crystal & symmetry & theory & result \\
\hline
Ni$_{14}$IrSn intermetallic & #38 & r²SCAN & Sn 5p PDOS per atom integrated over occupied states 3.0; mean energy of the filled tin 5p states measured from the Fermi level -5.10 eV \\
BaNi2Zn & R-3m & r²SCAN & Ba 5p PDOS per atom integrated over occupied states 6.0; mean energy of the filled barium 5p states measured from the Fermi level -13.91 eV; Ni 3d PDOS per atom integrated over occupied states 9.1; mean energy of the filled nickel 3d states measured from the Fermi level -1.62 eV; Zn 3d PDOS per atom integrated over occupied states 10; mean energy of the filled zinc 3d states measured from the Fermi level -7.24 eV \\